DFT results

r²SCANh gives monoclinic Ti₃La₂O₉ in P2₁/m a formation energy of -3.60 eV per atom. r²SCAN predicts that rock-salt PbSe in Fm-3m has a formation energy of -0.68 eV per atom. Measurements on it find a formation enthalpy of -100.3 kJ/mol (single crystal, from cell data at 490-600 K, recalculated to 298.15 K, electrochemical cell).